Calculated properties

surface-fluorinated monoclinic ZrO2(-111) (F coverage: 18.0 atoms/nm²), reaction Zr* + F* + Zn(C2H5)2(g) → Zr(C2H5)* + ZnF(C2H5)(g) at a top Zr atom (originally bonded to 6 F; already out on the surface, 6.4 Å from its lattice site), with surface reconstruction, 1.33 nm² surface cell | r2SCAN+rVV10 (remark: not checked against measurements; includes a rearrangement of the surface; the surface has many rebuilt forms, and lower ones may exist; the surface is metastable, as it has a lower form) | ΔE of ligand uptake: 0.94 eV
ScF3(100) at its fivefold site, reaction Sc* + F* + CH3COOH(g) → Sc(CH3COO)* + HF(g) at a top Sc atom (originally bonded to 5 F), 1.62 nm² cell | rev-vdW-DF2//r2SCAN+rVV10 (remark: not checked against measurements; includes a rearrangement of the surface) | ΔE of ligand uptake: -0.70 eV
ZnF2(110), reaction Zn* + en(g) → Zn(en)* (en = ethylenediamine) at a top Zn atom (originally bonded to 5 F), 1.65 nm² cell | ωB97M-V//r2SCAN+rVV10 (remark: not checked against measurements) | ΔE of ligand uptake: -2.96 eV
amorphous HfOF2, reaction Hf(NMe2)* + F* + HNMe2(g) → Hf(NMe2)2* + HF(g) at a top Hf atom (originally bonded to 6 F), surface unit cell of 1.39 nm² | ωB97M-V//r2SCAN+rVV10 (remark: not checked against measurements; one site of one small amorphous model) | ΔE of ligand uptake: 0.50 eV
F-covered bixbyite In2O3(111) with 3.4 F atoms per nm², reaction In(CH3COO)* + F* + CH3COOH(g) → In(CH3COO)2* + HF(g) at a top In atom (originally bonded to 3 O and 3 F), surface unit cell of 1.78 nm² | HSE06-D3(BJ)//r2SCAN+rVV10 (remark: not checked against measurements; a state may be metastable) | ΔE of ligand uptake: -0.18 eV
amorphous HfF4, reaction Hf(Me2amd)* + F* + H(Me2amd)(g) → Hf(Me2amd)2* + HF(g) (Me2amd = N,N'-dimethylacetamidinate) at a top Hf atom (originally bonded to 6 F), surface unit cell of 1.39 nm² | rev-vdW-DF2//r2SCAN+rVV10 (remark: not checked against measurements; a state may be metastable; one site of one small amorphous model) | ΔE of ligand uptake: 0.77 eV
SnF4(001) slab, reaction Sn* + F* + H2O(g) → Sn(OH)* + HF(g) at a top Sn atom (originally bonded to 6 F), surface unit cell of 1.65 nm² | RPBE//r2SCAN+rVV10 (remark: not checked against measurements) | ΔE of ligand uptake: -0.10 eV
LaF3(0001) slab, reaction La(SCH3)* + F* + CH3SH(g) → La(SCH3)2* + HF(g) at a top La atom (originally bonded to 9 F), surface unit cell of 1.33 nm² | r2SCAN+rVV10 (remark: not checked against measurements) | ΔE of ligand uptake: 0.67 eV
GaF3(01-12) at its sixfold site, reaction Ga(Me2amd)* + F* + H(Me2amd)(g) → Ga(Me2amd)2* + HF(g) (Me2amd = N,N'-dimethylacetamidinate) at a top Ga atom (originally bonded to 6 F), 2.01 nm² cell | HSE06-D3(BJ)//r2SCAN+rVV10 (remark: not checked against measurements; a state may be metastable) | ΔE of ligand uptake: 0.51 eV
Ni(111) with an adatom, reaction Ni* + PF3(g) → Ni(PF3)* at the added Ni atom (originally bonded to 3 Ni), 1.30 nm² cell | rev-vdW-DF2//r2SCAN+rVV10 (remark: not checked against measurements; a state may be metastable) | ΔE of ligand uptake: -1.37 eV
α-AlF3(01-12) at its sixfold-coordinated site, reaction Al* + F* + HNMe2(g) → Al(NMe2)* + HF(g) at a top Al atom (originally bonded to 6 F), surface unit cell of 1.92 nm² | r2SCAN+rVV10 (remark: not checked against measurements) | ΔE of ligand uptake: 1.11 eV
β-PbF2 (111) facet, reaction Pb(OCH3)* + F* + CH3OH(g) → Pb(OCH3)2* + HF(g) at a top Pb atom (originally bonded to 7 F), surface unit cell of 1.35 nm² | RPBE//r2SCAN+rVV10 (remark: not checked against measurements; may include a rearrangement of the surface) | ΔE of ligand uptake: 0.81 eV
NiF2(110) slab, reaction Ni(py)* + pyridine(g) → Ni(py)2* (py = pyridine) at a top Ni atom (originally bonded to 5 F), surface unit cell of 1.20 nm² | ωB97M-V//r2SCAN+rVV10 (remark: not checked against measurements; a state may be metastable) | ΔE of ligand uptake: -0.46 eV